SnS2 (P-3m1, trigonal) (1T polytype, in tension along [2-1-10], other stresses relaxed) was studied in r2SCAN+rVV10 (remark: past the first instability in r2SCAN+rVV10), where its frequency of the softest non-translational phonon mode in a small supercell under 17.5% tensile strain (negative values denote imaginary modes) equals -0.71 THz, its frequency of the softest non-translational phonon mode in a small supercell under 20% tensile strain (negative values denote imaginary modes) equals -2.34 THz and its frequency of the softest non-translational phonon mode in a small supercell under 22.5% tensile strain (negative values denote imaginary modes) equals -3.13 THz.

Within r2SCAN+rVV10, the etch step (*Ge)2GeF2 + Cl(g) → (*Ge)GeClF2 + *Ge• (Cl• breaking the Ge-Ge back bond; once the site has reacted with 1 F2) on Ge(111) terminated with one F per outermost Ge atom (1.25 nm² cell) (remark: an adsorbed atom starts beneath the surface; the path was followed in a higher electronic state; without the halogen atom's spin-orbit coupling) is found to have a ΔZPE of reaction (separated reactants → product) of 0.02 eV.

The complex formed by carbon on the oxygen site and silicon on the hafnium site (C_O–Si_Hf) in monoclinic HfO2 (charge -1, spin 1/2, on the O site with 4 Hf at a mean 2.20 Å, about C1 symmetry, nucleus: Si with 3 O at 1.66 to 1.74 Å and 1 C at 1.85 Å, part of the defect, 1.85 Å from the atom with the most spin) was studied in PBEsol on HSE06 geometries (remark: this charge is never the stable one; the isotropic part lacks core polarization), where its A_iso(²⁹Si) equals 42.8 MHz and its ²⁹Si dipolar hyperfine coupling T (A∥ = a_iso + 2T) equals -1.41 MHz.

Yttrium on the silicon site (Y_Si) in 4H-SiC (P63mc, hexagonal) (on the quasi-cubic site of Si, net spin 1 μB at charge 0 and 0 μB at charge -1) was studied in DD-r2SCAN (remark: such barriers missed their lab check, and real ones can be far lower), where its Marcus barrier for electron capture in charge state 0 equals 2.28 eV and its Marcus barrier for valence-band hole capture by the -1 charge state equals 0.13 eV.

An ordered monolayer of the thiol C4H10S (R-SH → RS* + ½ H2, R = butyl) on bare NiAl(110) surface (4.33 molecules per nm², 1 per cell) was studied in r2SCAN+rVV10 on rev-vdW-DF2 geometries (remark: this kind of calculation missed its lab check; such changes were mostly too negative), where its work function shift ΔΦ on coating equals -1.41 eV.

Within ωB97M-V/SMD//B3LYP-D4, the second intermediate in the aqueous cleavage of the Si-O bond of SiF-O at a corner of the prism Si6O9, on the edge between its two triangles, whose other corners bear H (a cluster model of SiO2) by acid hydrolysis with H3O⁺ (3 further explicit waters, etchant at 1 mol/L, associative path; at this point: adduct) is found to have a Wiberg bond order between the central Si and the leaving O of 0.61, an IAO partial charge of the central Si of 1.88 e and an IAO charge on the leaving O of -1.00 e.

Within LAK on r2SCAN geometries, an O atom (neighbours Ga at 1.86 Å (which has 4 O), Ga at 1.86 Å (4 O), In at 2.19 Å (5 O); 3.72 Å from the defect) at an O vacancy (charge 0; the missing O was bonded to 1 In and 2 Ga; nearest metals Ga at 1.6 Å, In at 1.7 Å, Ga at 1.9 Å, Ga at 3.0 Å and Ga at 3.4 Å) in amorphous InGaO_x (In/Ga = 1/2) (remark: such values missed their lab check; a learned potential made the glass) is found to have a nuclear quadrupole coupling constant C_Q of ¹⁷O of 4.65 MHz and a quadrupolar asymmetry parameter η_Q of 0.60.

a 2-atom In cluster on W(110), with half a layer of O in threefold hollows (2×1) (lowest form found, unreacted with the surface) was studied in RPBE (remark: the same calculation in r2SCAN+rVV10 missed its lab check), where its E_b/n relative to isolated adatoms (positive = attractive) equals 0.01 eV, its detachment energy of one atom to an isolated adatom equals 0.01 eV and its binding energy per atom relative to free atoms (positive = bound) equals 2.08 eV.